Crystal, Case, Method, Remark, Result
H-terminated Si(001)-(2×1) except at the reaction site, "reaction Ge2H6(g) → GeH3* + GeH3* (dissociative adsorption) at neighbouring atoms of two dimers in one row (bare Si and bare Si), 2.36 nm² slab cell", r²SCAN+rVV10, this method missed its lab check on barriers; a lower path may exist, "barrier height referenced to the adsorbed state 0.50 eV; energy of the transition state above the separated reactants 0.07 eV; activation energy for the back reaction 2.80 eV; overall barrier height, largest energy difference between any state and a later, higher one 0.50 eV"
"silanol-terminated alpha-quartz SiO2 (0001) surface, 9.7 OH nm⁻², all geminal", "etch step (*O)2SiF2 + HCl(g) → (*O)SiClF2 + *OH (HCl breaking the Si-O back bond), lateral cell area of 1.44 nm²", RPBE//r²SCAN+rVV10, r2SCAN+rVV10 missed its lab check on barriers; a higher saddle may lie on the way; the saddle covers only a later part of the step, E(TS) − E(adsorbed state) 1.80 eV; ΔETS (relative to the separated reactants) 1.63 eV